Computed values

Task: estimate the r²SCAN result for C3NSe4Y8 (R-3m, #166).
Answer: formation energy from the elements -1.6 eV per atom

Task: estimate the GGA-PBEsol result for Al2Ca2O5 (Ima2, #46).
Answer: electron effective mass m* 0.45 m_0

Task: estimate the HSE result for the Ba2H2Te (101) surface (I4/mmm, #139) (thickness t = 12.4 Å).
Answer: theoretical smallest direct gap 2.326 eV

Q: What does WC give for the HfMgSc (100) surface (P4/nmm, #129) (thickness t = 11.1 Å)?
A: The near-Fermi-level density of states (DOS, window half-width ≈ 0.2 eV) is 1.119 states/eV per atom.